Relaxed structures from a DFT study of an adatom of Au on free-standing monolayer 1T-SnS2

They can include metastable forms and reference structures, such as a clean host or a free molecule. Learned potentials proposed many of the starting structures, and made any amorphous part.

A slab (AuS72Sn36, charge +1), relaxed in HSE06:
109
Lattice="21.9573 0 0 -10.9787 19.0156 0 0 0 19" pbc="T T F"
S 16.439 1.09 7.721
S 20.059 1.198 7.709
S 7.319 10.539 7.749
S 1.826 13.731 7.744
S 5.494 13.721 7.714
S 9.164 13.691 7.72
S 11.067 16.772 7.708
S 3.65 16.913 7.715
S 7.327 16.907 7.687
S 9.115 1.059 7.817
S 12.787 1.069 7.751
S 10.958 4.224 7.784
S 14.632 4.24 7.768
S 18.318 4.244 7.829
S -1.81 7.392 7.834
S 1.825 7.377 7.85
S 5.475 7.364 7.815
S 9.137 7.377 7.784
S 12.807 7.394 7.779
S 16.472 7.401 7.793
S 3.658 10.55 7.764
S -3.654 10.568 7.795
S 0.003 10.559 7.79
S 10.989 10.552 7.767
S 14.645 10.565 7.793
S -1.833 13.74 7.791
S 12.835 13.742 7.828
S -5.482 13.753 7.835
S -0.013 16.909 7.766
S 7.28 4.203 7.851
S -3.678 16.908 7.851
S 5.419 1.036 7.967
S 0.023 4.209 7.978
S 3.607 4.175 7.966
S -7.322 16.931 7.978
S 1.834 1.059 8.056
Sn 10.795 18.91 8.786
Sn 18.213 0.004 9.138
Sn 5.469 15.835 9.142
Sn 9.11 15.771 9.137
Sn 10.981 0.001 9.225
Sn 14.611 0.003 9.178
Sn 12.798 3.176 9.217
Sn 16.442 3.195 9.223
Sn 10.976 6.337 9.233
Sn 14.629 6.346 9.237
Sn -5.484 9.511 9.246
Sn 1.836 9.523 9.249
Sn 5.491 9.51 9.223
Sn 9.149 9.495 9.216
Sn 12.81 9.496 9.237
Sn 10.988 12.642 9.222
Sn 0.007 12.681 9.222
Sn 3.657 12.676 9.186
Sn 7.308 12.652 9.177
Sn 1.828 15.845 9.187
Sn 9.149 3.172 9.269
Sn 7.322 6.337 9.268
Sn -3.675 6.382 9.269
Sn 0.001 6.388 9.344
Sn 3.67 6.368 9.32
Sn -1.827 9.525 9.254
Sn -7.29 12.642 9.269
Sn -3.643 12.671 9.255
Sn -5.447 15.823 9.346
Sn -1.813 15.844 9.25
Sn -3.629 19.01 9.321
Sn 5.499 3.175 9.376
Sn -1.872 3.26 9.371
Sn -9.092 15.764 9.37
Sn 1.826 3.25 9.541
Sn -7.251 18.972 9.542
S 9.161 17.966 10.494
S 5.496 11.643 10.647
S 3.675 14.799 10.624
S 7.307 14.797 10.609
S 5.489 17.945 10.61
S 1.853 17.954 10.649
S 10.998 2.108 10.686
S 14.64 2.099 10.652
S 18.272 2.066 10.668
S 9.162 5.29 10.707
S 12.807 5.278 10.679
S 16.452 5.281 10.694
S 14.635 8.45 10.69
S -3.668 8.479 10.712
S 0.001 8.508 10.738
S 3.681 8.508 10.715
S 7.324 8.471 10.684
S 10.974 8.453 10.678
S -5.47 11.6 10.712
S -1.811 11.631 10.698
S 1.847 11.646 10.672
S 9.138 11.629 10.651
S 12.8 11.608 10.694
S -3.61 14.763 10.739
S 0.031 14.792 10.673
S 10.925 14.791 10.668
S -1.77 17.95 10.717
S 7.356 2.114 10.772
S 5.509 5.314 10.771
S -1.885 5.368 10.781
S 1.864 5.421 10.847
S -7.273 14.7 10.781
S -5.352 17.919 10.848
S 3.678 2.124 10.906
S -0.073 2.555 11.105
S -8.804 17.675 11.105
Au 0.686 0.397 11.313
